First-principles data

Crystal	System	Functional	Remark	⁷¹Ga QCC (C_Q) [MHz]	Asymmetry parameter of the nuclear quadrupole interaction
InGaZnO4 in a low-density amorphous state at 5.53 g/cm³	Ga atom (bonded to 4 O at 1.79 to 1.89 Å), defect-free, quenched sample 6	DFT (r2SCAN)	such values missed their lab check; a learned potential made the glass	-20.4	0.14